Simulation summary

* beta-Sn (I4₁/amd, no. 141): LDA average DOS within approximately ±0.4 eV of the Fermi level 0.433 states/eV per atom
* Sc2YN3 (I4/mmm), (110) surface, 4.6 Å film: PBEsol E_vac − E_CBM 2.7 eV
* (001)-oriented alpha-cristobalite SiO₂ surface, film thickness 8.8 Å: PW91 valence band maximum below the vacuum level 8.1 eV; vs measured: SiO2 (amorphous): ionisation energy 9.4 eV
* Sc2Ge2Se3S2 (P-3m1): PET-OMat-S (machine-learned potential) (remark: doubtful: it includes the strain energy of another functional's geometry) ΔH_mix relative to Sc₂Ge₂Se₅ (P3̄m1) and Sc₂Ge₂S₅ (P3̄m1) 19.95 meV atom⁻¹
* In4Ga2TeSe5, sheet: PBE+D4 valence band maximum below the vacuum level 5.4 eV
* Zn₃S₂Se (Cm, no. 8), neutral zinc vacancy (V_Zn) (site 1 of 6), supercell size: 36 atoms, reference: pure elements: LDA (remark: doubtful: it includes the strain energy of another functional's geometry) defect formation energy 4.0 eV
* Mg5Zn2O7 (C2/m), (100) surface, 9.4 Å film: PBEsol E_vac − E_CBM 2.6 eV
* (001)-oriented Sr surface (Fm3̄m, no. 225), film thickness 9.0 Å: PBE (remark: doubtful: the k-mesh, or the interpolation on it, may be too coarse) E_vac − EF 2.5 eV; vs measured: Sr (Fm-3m): work function 2.75 eV (polycrystal, preferred literature value)
* (112̄0)-oriented Ca₂NBr surface (R3̄m, no. 166), film thickness 3.7 Å: PBEsol calculated lowest direct bandgap 1.144 eV
* (101̄0)-oriented L11 PtCu surface, film thickness 3.9 Å: PBE mean distance to the closest neighbouring atom 2.557 angstrom, z_max − z_min of the slab's atomic positions 2.538 angstrom, shortest interatomic distance 2.537 angstrom
* GeSi₇ (Pm, no. 6), arsenic dopant on a silicon site (As_Si) (site 1 of 7), 1 out of 28: PET-MAD-S 1.6 (machine-learned potential) energy of substitution 0.1 eV
* SnGe₃Si₂N₈ (Pm, no. 6), neutral nitrogen antisite on the germanium site (N_Ge) (site 2 of 3), supercell size: 28 atoms, reference: pure elements: PBE defect formation energy 7.6 eV